DFT results

crystal; method; one-dimensional r.m.s. amplitude of vibration of silver atoms at 298 K [Å]; one-dimensional r.m.s. amplitude of vibration of tin atoms at 298 K [Å]
orthorhombic Ag3Sn; r2SCAN; 0.119; 0.105